First-principles data

Crystal  Symmetry  System  Functional  Remark  Isotropic ⁶⁹Ga hyperfine coupling a [MHz]  Axial ⁶⁹Ga hyperfine coupling b (A∥ = a + 2b) [MHz]
wurtzite GaN  P63mc  Cd on Ga's site next to Cd on Ga's site, charge -1, spin 1/2, about Cs symmetry, nucleus: Ga with 4 N at 1.90 to 1.96 Å, 3.09 Å from the atom with the most spin  DD-PBE0 on HSE06 geometries  the isotropic part lacks core polarization  -14.1  -0.32